TiPdNiSn [No. 216] was studied in OFR2, where its DOS within ~0.2 eV of E_F equals 0.634 states/eV per atom and its Fermi velocity averaged over the Fermi surface equals 3.399 10⁵ m/s.
TaHfVN3 [No. 174] was studied in HSE06, where its DOS within ~0.2 eV of E_F equals 0.224 states/eV per atom.
HfGaS [No. 129] was studied in LDA+SOC, where its DOS within ~0.2 eV of E_F equals 0.392 states/eV per atom.
Within PBEsol, LuNiZn4 [No. 187] is found to have a DOS within ~0.2 eV of E_F of 0.486 states/eV per atom, a G_H of 59.59 GPa, a polycrystalline Young's modulus (Hill) of 151.7 GPa, an elastic stiffness coefficient c11 of 183.2 GPa, an elastic stiffness coefficient c12 of 75.23 GPa and an elastic stiffness coefficient c13 of 66.98 GPa.